[SevenNet-0 (machine-learned potential)] W4Mn3 (R-3m, rhombohedral): elastic constant C44 = 23.89 GPa, Poisson's ratio (Hill average) = 0.439, longitudinal speed of sound in a polycrystal = 4.265 km/s, transverse speed of sound in a polycrystal = 1.405 km/s, elastic Debye temperature = 194.8 K
[PET-OMat-S (machine-learned potential)] Mg2BeCd3Se6 (P3m1, trigonal): elastic constant C44 = 14.64 GPa, Poisson's ratio (Hill average) = 0.352, longitudinal speed of sound in a polycrystal = 3.871 km/s, transverse speed of sound in a polycrystal = 1.850 km/s, elastic Debye temperature = 206.9 K
[SevenNet-l3i5 (machine-learned potential)] MgRh2CoC (P4/mmm, tetragonal): elastic constant C44 = 46.97 GPa, Poisson's ratio (Hill average) = 0.374, longitudinal speed of sound in a polycrystal = 6.026 km/s, transverse speed of sound in a polycrystal = 2.703 km/s, elastic Debye temperature = 389.4 K
[vdW-DF3-opt2] SrCd2N2 (P-3m1, trigonal): elastic constant C44 = 58.07 GPa, Poisson's ratio (Hill average) = 0.270, longitudinal speed of sound in a polycrystal = 4.872 km/s, transverse speed of sound in a polycrystal = 2.736 km/s, elastic Debye temperature = 355.6 K
[PET-OMat-S (machine-learned potential)] Sc4Ni3In (R-3m), on the lattice of Sc4Pd3In: elastic constant C44 = 20.97 GPa, Poisson's ratio (Hill average) = 0.344, longitudinal speed of sound in a polycrystal = 4.278 km/s, transverse speed of sound in a polycrystal = 2.085 km/s, elastic Debye temperature = 259.8 K
[MACE-MPA-0 (machine-learned potential)] CsTiI3 (P6_3/mmc, hexagonal): elastic constant C44 = 6.73 GPa, Poisson's ratio (Hill average) = 0.303, longitudinal speed of sound in a polycrystal = 2.293 km/s, transverse speed of sound in a polycrystal = 1.219 km/s, elastic Debye temperature = 117.3 K
[MACE-MPA-0 (machine-learned potential)] Mg3Y2O6 (R3m, rhombohedral): elastic constant C44 = 49.25 GPa, Poisson's ratio (Hill average) = 0.304, longitudinal speed of sound in a polycrystal = 6.598 km/s, transverse speed of sound in a polycrystal = 3.503 km/s, elastic Debye temperature = 481.8 K
[PET-OMAD-S (machine-learned potential)] Hf3TaP4 (P3m1, trigonal): elastic constant C44 = 145.6 GPa, Poisson's ratio (Hill average) = 0.284, longitudinal speed of sound in a polycrystal = 5.127 km/s, transverse speed of sound in a polycrystal = 2.817 km/s, elastic Debye temperature = 363.0 K
[PET-OMAD-S (machine-learned potential)] NaPbSb (P6_3mc, hexagonal): elastic constant C44 = 18.60 GPa, Poisson's ratio (Hill average) = 0.257, longitudinal speed of sound in a polycrystal = 2.592 km/s, transverse speed of sound in a polycrystal = 1.482 km/s, elastic Debye temperature = 155.5 K
[PET-MAD-S 1.6 (machine-learned potential)] Cu2ZnTiS4 (I-4, tetragonal): elastic constant C44 = 30.86 GPa, Poisson's ratio (Hill average) = 0.377, longitudinal speed of sound in a polycrystal = 5.233 km/s, transverse speed of sound in a polycrystal = 2.324 km/s, elastic Debye temperature = 293.4 K
[PET-MAD-S 1.6 (machine-learned potential)] Zr2WTi2C5 (R-3m, rhombohedral), R-3m ordering, 25% unlike pairs: elastic constant C44 = 184.0 GPa, highest zone-centre vibration of the computed cell = 707.9 cm⁻¹, energy relative to the R-3m order with 0% unlike pairs = 4.681 meV/atom, Poisson's ratio (Hill average) = 0.220, longitudinal speed of sound in a polycrystal = 7.771 km/s, transverse speed of sound in a polycrystal = 4.658 km/s
[MACE-MPA-0 (machine-learned potential)] RbInBiH (P3m1, trigonal), in the unit cell of RbGaBiH: elastic constant C44 = 18.99 GPa, Poisson's ratio (Hill average) = 0.351, longitudinal speed of sound in a polycrystal = 2.890 km/s, transverse speed of sound in a polycrystal = 1.386 km/s, elastic Debye temperature = 152.2 K
[PET-OMAD-S (machine-learned potential)] Sr2Ca2Bi2Se (I4/mmm, tetragonal): elastic constant C44 = 13.58 GPa, Poisson's ratio (Hill average) = 0.249, longitudinal speed of sound in a polycrystal = 3.412 km/s, transverse speed of sound in a polycrystal = 1.973 km/s, elastic Debye temperature = 199.5 K
[MACE-MPA-0 (machine-learned potential)] Mg2SnGeP4 (I-4, tetragonal): elastic constant C44 = 34.76 GPa, Poisson's ratio (Hill average) = 0.350, longitudinal speed of sound in a polycrystal = 5.792 km/s, transverse speed of sound in a polycrystal = 2.780 km/s, elastic Debye temperature = 323.7 K
[PET-OMat-S (machine-learned potential)] FeCoSn (P3m1): elastic constant C44 = 49.03 GPa, Poisson's ratio (Hill average) = 0.331, longitudinal speed of sound in a polycrystal = 4.798 km/s, transverse speed of sound in a polycrystal = 2.413 km/s, elastic Debye temperature = 333.3 K
[PET-OMAD-S (machine-learned potential)] LuAg4 (I4/m, tetragonal): elastic constant C44 = 61.59 GPa, Poisson's ratio (Hill average) = 0.367, longitudinal speed of sound in a polycrystal = 3.341 km/s, transverse speed of sound in a polycrystal = 1.532 km/s, elastic Debye temperature = 195.0 K
[MACE-MPA-0 (machine-learned potential)] CdPb4Te5 (I4/mmm, tetragonal): elastic constant C44 = 12.35 GPa, Poisson's ratio (Hill average) = 0.284
[MACE-MPA-0 (machine-learned potential)] Nb5Mn4Cu (P4/mmm): elastic constant C44 = 56.28 GPa, Poisson's ratio (Hill average) = 0.363, longitudinal speed of sound in a polycrystal = 5.587 km/s, transverse speed of sound in a polycrystal = 2.589 km/s, elastic Debye temperature = 354.6 K
[PET-OMat-S (machine-learned potential)] PtAg3 (I4/mmm, tetragonal), in the unit cell of PtZn3: elastic constant C44 = 91.29 GPa, Poisson's ratio (Hill average) = 0.402
[MACE-MPA-0 (machine-learned potential)] Co2FePtNi2 (P4mm, tetragonal): elastic constant C44 = 131.6 GPa, Poisson's ratio (Hill average) = 0.287, longitudinal speed of sound in a polycrystal = 5.490 km/s, transverse speed of sound in a polycrystal = 3.001 km/s, elastic Debye temperature = 433.9 K
[r2SCAN] PdAgZnIn (F-43m, cubic): elastic constant C44 = 46.51 GPa, Poisson's ratio (Hill average) = 0.417
[PET-MAD-S 1.6 (machine-learned potential)] Lu3Sb2Te (P6_3/mmc, hexagonal): elastic constant C44 = 58.42 GPa, Poisson's ratio (Hill average) = 0.238, longitudinal speed of sound in a polycrystal = 3.694 km/s, transverse speed of sound in a polycrystal = 2.167 km/s, elastic Debye temperature = 236.7 K
[PET-OMat-S (machine-learned potential)] Zr3Co2Ga3 (P-62m): elastic constant C44 = 81.83 GPa, Poisson's ratio (Hill average) = 0.284, longitudinal speed of sound in a polycrystal = 5.244 km/s, transverse speed of sound in a polycrystal = 2.880 km/s, elastic Debye temperature = 372.3 K
[SevenNet-0 (machine-learned potential)] V5Ru (P4/mmm): elastic constant C44 = 21.99 GPa, Poisson's ratio (Hill average) = 0.424, longitudinal speed of sound in a polycrystal = 5.779 km/s, transverse speed of sound in a polycrystal = 2.100 km/s, elastic Debye temperature = 298.4 K